{"formula": "low-density amorphous structure of InGaZnO4 at 5.24 grams per cubic centimetre", "case": "O atom (bonded to 3 In; to 4 In without the defect; 3.54 Å from the defect) at interstitial H (charge +1; as a hydroxyl; nearest metals In at 2.8 Å, Zn at 2.9 Å, In at 3.0 Å, Zn at 3.0 Å and In at 3.1 Å)", "xc": "r²SCAN", "remark": "such values missed their lab check; a learned potential made the glass; includes a lasting rearrangement of the glass", "C_Q(¹⁷O) [MHz]": 4.49, "η_Q": 0.45}